First-principles data

At the r2SCAN+rVV10 level, Sr3Ac2Sn4 (Pnma) (no spin) shows a density of 6.21 g/cm³ and a cohesive energy of 3.92 eV/atom.
Measurements on HfW2 (Fd-3m) find a density of 17.03 g/cm³ (Cu2Mg type). At the DFT (r2SCAN) level, cubic Laves phase HfW₂ shows a density of 16.69 g/cm³, an energy above competing phases of -172 meV/atom, a cohesive energy of 7.64 eV/atom and a states at Fermi level of 0.36 per eV per atom.
According to r2SCAN+rVV10, LaOs₂As₂ (P4/nmm, #129) (non-spin-polarized) has a density of 12.07 g/cm³, a cohesive energy of 6.02 eV/atom and a states at Fermi level of 0.52 per eV per atom.
According to DFT (r2SCAN), ScHf₃N₂ (P-3m1, #164) has a density of 10.81 g/cm³, an energy above competing phases of 96 meV/atom, a cohesive energy of 6.83 eV/atom and a states at Fermi level of 0.79 per eV per atom.
According to vdW-DF3-opt2, Bi₄SnTe₇ (P-3m1, #164) has a density of 7.49 g/cm³ and an energy above competing phases of 0 meV/atom.
At the r2SCAN+rVV10 level, half-Heusler MgCuSb (F-43m) shows a density of 5.95 g/cm³, an energy above competing phases of -56 meV/atom, a cohesive energy of 3.24 eV/atom and a states at Fermi level of 0.11 per eV per atom.
At the DFT (r2SCAN) level, PdSn₂ (Pnnm, #58) shows a density of 8.39 g/cm³, an energy above competing phases of 38 meV/atom, a cohesive energy of 3.84 eV/atom and a states at Fermi level of 0.40 per eV per atom.
At the r2SCAN+rVV10 level, KNaAg2GeS4 (F222) shows a density of 3.83 g/cm³, an energy above competing phases of 22 meV/atom and a cohesive energy of 3.49 eV/atom.
According to DFT (r2SCAN), SrAuIn₂ (Cmcm, #63) has a density of 8.37 g/cm³, a cohesive energy of 3.14 eV/atom and a states at Fermi level of 0.31 per eV per atom.
Experiment gives ThOS (P4/nmm) a density of 8.78 g/cm³ (PbFCl type, X-ray density). According to DFT (r2SCAN), thorium oxysulfide (P4/nmm, #129) has a density of 8.68 g/cm³, an energy above competing phases of -103 meV/atom and a cohesive energy of 7.27 eV/atom.
At the DFT (r2SCAN) level, Li₂Ba₄Cd₃P₆ (Cmcm, #63) shows a density of 4.77 g/cm³, an energy above competing phases of -25 meV/atom and a cohesive energy of 3.30 eV/atom.
At the DFT (r2SCAN) level, Co₆Ga₅Ge (Cmmm, #65) shows a density of 9.17 g/cm³, an energy above competing phases of 24 meV/atom, a cohesive energy of 4.02 eV/atom and a states at Fermi level of 0.26 per eV per atom.
As measured, GaSbO4 (tetragonal, P42/mnm) has a density of 6.57 g/cm³. According to r2SCAN+rVV10, GaSbO4 (Cmmm) has a density of 6.58 g/cm³, an energy above competing phases of -103 meV/atom and a cohesive energy of 4.69 eV/atom.
At the DFT (r2SCAN) level, Sc₄Ge₂C (I4/mmm, #139) shows a density of 4.21 g/cm³, an energy above competing phases of -10 meV/atom, a cohesive energy of 5.39 eV/atom and a states at Fermi level of 0.08 per eV per atom.
According to r2SCAN+rVV10, BaRh₂Zn₃ (Cmcm, #63) has a density of 7.83 g/cm³, an energy above competing phases of -8 meV/atom, a cohesive energy of 3.57 eV/atom and a states at Fermi level of 0.37 per eV per atom.
At the r2SCAN+rVV10 level, BaY2MgO5 (Immm) shows a density of 5.68 g/cm³, an energy above competing phases of 16 meV/atom and a cohesive energy of 6.49 eV/atom.